Calculated properties

Calculations on HfZr in P-6m2 with DFT (PBEsol) yield an electronic density of states near the Fermi level (within about 0.2 eV) of 0.909 states/eV per atom and an average vF of 3.044 10⁵ m/s.
Calculations on Sn2Pb2Si4C5Ge3 in Pm with DFT (LDA) yield an electronic density of states near the Fermi level (within about 0.4 eV) of 0.183 states/eV per atom.
Calculations on the (11-20) surface of WC-type NbN (5.9-Å-thick slab) with DFT (PBEsol) yield a vacuum work function of 4.1 eV. Experimentally, NbN (phase not stated) has a work function of 3.92 eV.
Calculations on the (110) surface of B1 InP (3.9-Å-thick slab) with rSCAN (remark: doubtful: it includes the strain energy of another functional's geometry) yield a surface energy of 0.5 J/m^2. As measured, InP (F-43m) has a surface energy of 0.86 J/m² (single crystal, (110) face, indentation bend fracture).